formula, case, method, remark, sum of the two in-plane components of the infrared intensity per cell [km/mol]
Si(001)-2x1 with a chemisorbed H layer, "band of the wag of BH2 bonded to Ge and Si (one mode per cell) at the reacting site after the step BH3(g) + H* → BH2* + H2(g) (at a surface Ge atom next to Si), lateral cell size 2.4 nm²", DFT (PBEsol), "not checked against measurements; the product may have lower forms; rough, from few k-points", 74
α-cristobalite SiO2(101) with 4.9 single silanols per nm², "band of the O-H stretch of weakly hydrogen-bonded OH bonded to Si (the lower in wavenumber of 2 such; one mode per cell) at the reacting site before the step Hf-O-H* + HfCl4 → Hf-O-HfCl3* + HCl (earlier: HfCl4 binds at O-H and loses Cl as HCl, then H2O replaces the grafted group's Cl with OH, releasing HCl (three times)), 1.6 nm² cell", DFT (PBEsol), "not checked against measurements; rough, from few k-points", 530